Within RPBE, the tetragonal Lu₅Sb₂Te₂ (001) surface [I4/mmm] (slab: large) is found to have a RPBE adsorption energy of H of 0.00 eV, a CO adsorption energy (RPBE) of -0.60 eV and a ΔE_H* − ΔE_CO* from RPBE of 0.61 eV.